Calculated properties

With r2SCAN molecular dynamics, we obtain for the recoil ejection of GeH from the surface of H/Si0.5Ge0.5(100)-(2×1) at a coverage of 1 H per dimer atom (kick 50° from the outward normal at a random open azimuth to the group GeH as a whole, which has 2 Ge-Ge and 1 Ge-Si bonds to the surface and whose Ge lies 1.45 Å below the highest atom, 1.22 nm² cell at 0 K, one trajectory after a recoil of 9.039 eV) a peak restoring force on the GeH group of 2.03 eV/Å, a GeH height relative to its initial position at maximum force of 0.950 Å, a θ of ejected GeH (from the normal, on clearing the surface) of 72 °, a lateral kinetic energy of GeH as it clears the surface of 1.56 eV, a kinetic energy of the GeH group about its centre of mass as it comes free of 0.17 eV and a kinetic energy in the slab upon escape of the GeH species of 0.73 eV.